* triclinic SrPb2O2Br2 (P-1, No. 2): LDA calculated energy band gap 2.2 eV
* D022 TiAl3, W_{Ti} defect, 1 in 9: SOGGA density of states N(E) averaged over approximately EF ± 0.4 eV 0.395 states/eV per atom
* trigonal MgCd5STe5 (P3m1, No. 156), neutral Vac_{Te} defect (site 4 of 5), 36-atom cell: LDA calculated largest energy gap near the Fermi level 0.601 eV, calculated E_LUMO − E_HOMO 0.601 eV
* monoclinic Ga6Al2As3Sb5 (Pm, No. 6), neutral Sb_{Al} defect (next to 3 As and 1 Sb), 32-atom cell, from the pure elements: HSE (remark: doubtful: it includes the strain energy of another functional's geometry) formation energy E_f 2.7 eV
* tetragonal SrRuSn3 (I4mm, No. 107), Al_{Sn} defect (6-fold site), 1 in 15: GGA-PBEsol ΔE_sub 0.2 eV
* rhombohedral Ba5La3S8 (R-3m, No. 166), Cs_{Ba} defect (site 2 of 3), 1 in 10: HSEsol density of states N(E) averaged over approximately EF ± 0.4 eV 0.259 states/eV per atom
* Cd2Zn3SSe4 (C2): r2SCAN+D3(BJ)-ATM calculated largest energy gap near the Fermi level 1.562 eV, calculated E_LUMO − E_HOMO 1.562 eV
* chalcopyrite ZnSnAs2 (I-42d), Mn substituting for Sn, 1 in 10: OFR2 (remark: doubtful: it includes the strain energy of another functional's geometry) ΔE_sub 0.9 eV